Simulation summary

| Formula | Case | Theory | Remark | C_Q (e²qQ/h) of ⁷¹Ga [MHz] | EFG asymmetry parameter η |
|---|---|---|---|---|---|
| amorphous InGaZnO4 | Ga atom (bonded to 4 O; 3.96 Å from the defect) at interstitial H (charge +1; as a hydroxyl; nearest metals In at 2.4 Å, Zn at 2.5 Å, Zn at 2.6 Å, In at 2.6 Å and Ga at 2.7 Å) | r²SCAN | such values missed their lab check; a learned potential made the glass | -19.4 | 0.44 |